Computed values

When lithium iron fluoride (LiFe2F6) [P42nm] is calculated with r²SCAN+U, the maximum atomic magnetic moment μ_max is 4.08 μ_B, the μ_0M_s is 0.00 T and the energy of the lowest non-ferromagnetic order relative to the ferromagnetic state is -36 meV per magnetic atom. We ran r²SCAN on lithium magnesium tin sulfide (Li2MgSnS4) [Pc] and found that its theoretical density is 2.65 g/cm³, its formation energy with respect to competing phases is -14 meV atom⁻¹ and its cohesive energy per atom is 3.72 eV atom⁻¹.